Calculated properties

Q: What does BLYP give for the (11-20) AuAg3 surface (space group R-3m) (t_film = 7.2 Å)?
A: The work function Φ is 3.93 eV.